DFT results

formula; theory; remark; result
non-crystalline Si0.6Al0.28Mg0.06P0.06Ox; r2SCAN with HSE06's shift; a learned potential made the glass; "calculated Tauc band gap 6.71 eV; optical constant n at 633 nm 1.487"
amorphous Al oxynitride with 46% N; r2SCAN with HSE06's shift; a learned potential made the glass; "calculated Tauc band gap 4.18 eV; optical constant n at 633 nm 1.875"
amorphous Si80B20 oxynitride with 34% N; r2SCAN with HSE06's shift; a learned potential made the glass; "calculated Tauc band gap 5.10 eV; optical constant n at 633 nm 1.614"
non-crystalline Hf0.69Sr0.16Si0.15Ox; r2SCAN with HSE06's shift; a learned potential made the glass; "calculated Tauc band gap 5.62 eV; optical constant n at 633 nm 1.928"
amorphous Ga48In28Sn24 oxide; r2SCAN with HSE06's shift; a learned potential made the glass; "calculated Tauc band gap 2.39 eV; optical constant n at 633 nm 2.027"
non-crystalline Si0.36Se0.36Ge0.28; r2SCAN with HSE06's shift; "a learned potential made the glass; this method failed a lab check: Tauc gap, between like materials"; calculated Tauc band gap 1.20 eV
amorphous SiBMgOxNy (Si:B:Mg = 90:5:5, O:N = 26:74); r2SCAN with HSE06's shift; a learned potential made the glass; "calculated Tauc band gap 4.55 eV; optical constant n at 633 nm 1.926"
non-crystalline zirconium tellurium oxide (Zr/(Zr+Te) = 0.17); r2SCAN with HSE06's shift; a learned potential made the glass; "calculated Tauc band gap 3.67 eV; optical constant n at 633 nm 2.155"
non-crystalline HfTiSiOx (Hf:Ti:Si = 59:31:10); r2SCAN with HSE06's shift; a learned potential made the glass; "calculated Tauc band gap 4.27 eV; optical constant n at 633 nm 2.112"
non-crystalline La0.47Pb0.25Te0.28Ox; r2SCAN with HSE06's shift; a learned potential made the glass; "calculated Tauc band gap 3.17 eV; optical constant n at 633 nm 2.077"
non-crystalline silicon oxynitride (SiO1.505N0.33); r2SCAN with HSE06's shift; a learned potential made the glass; "calculated Tauc band gap 6.03 eV; optical constant n at 633 nm 1.572"
amorphous Sb23Ge22Te55; r2SCAN with HSE06's shift; "a learned potential made the glass; this method failed a lab check: Tauc gap, between like materials"; calculated Tauc band gap 0.477 eV
amorphous B53Al31Si16 oxide; r2SCAN with HSE06's shift; a learned potential made the glass; "calculated Tauc band gap 7.03 eV; optical constant n at 633 nm 1.529"
non-crystalline silicon aluminum yttrium oxynitride (Si0.66Al0.17Y0.17O0.822N0.672); r2SCAN with HSE06's shift; a learned potential made the glass; "calculated Tauc band gap 4.56 eV; optical constant n at 633 nm 1.865"
non-crystalline HfTiZrOx (Hf:Ti:Zr = 43:37:20); r2SCAN with HSE06's shift; a learned potential made the glass; "calculated Tauc band gap 4.29 eV; optical constant n at 633 nm 2.237"
non-crystalline Ti0.53Al0.47Ox; r2SCAN with HSE06's shift; a learned potential made the glass; "calculated Tauc band gap 4.16 eV; optical constant n at 633 nm 2.085"